Simulation summary

Task: estimate the DFT-HSE06 result for AlGeTe3 (P-31m) (on the lattice of AlSiTe3).
Answer: calculated band gap 1.47 eV

Q: What does DFT-r2SCAN give for tetragonal AsVO4 (I4_1/amd, no. 141)?
A: The calculated band gap is 1.63 eV.